First-principles data

## ullmannite-type IrSbSe
HSE06 results
computed VBM–CBM gap: 1.9 eV

## CoAuO2 (space group R-3m, #166)
LDA+U results
computed VBM–CBM gap: 0.5 eV

## TlCdLi2 (space group F-43m, #216), (1 1 0) slab, 4.8 Å thick layer
GGA-PBEsol results
surface energy: 0.6 J/m^2

## SnLi2GeS4 (space group Cm, #8), substitutional antimony on the germanium site, 1-in-4 replacement
LDA results
remark: doubtful: it includes the strain energy of another functional's geometry
ΔE_sub: 1.8 eV

## Pd4NiPt4 (space group I4/mmm)
HISS results
magnetic moment: 0.6 Bohr magnetons per atom

## LaCr2Si2C (space group P4/mmm), neutral Si-on-Cr antisite, 24-atom cell
r²SCAN results
DOS spin polarization near EF: 10.95 %
total spin moment ms of the cell: 9.677 μ_B

## NiCoScGe2 (space group I-4m2, #119)
GGA-PBEsol results
lattice constant a: 3.816 Å
c lattice constant: 9.960 Å
ρ: 7.050 g/cm3
average nearest-neighbour interatomic distance: 2.429 Å
shortest interatomic distance: 2.297 Å

## TaLaCa2O6 (space group R-3, #148), neutral lanthanum-on-calcium antisite, 30-atom simulation cell, with respect to the elemental phases
r²SCAN results
formation energy E_f: 0.5 eV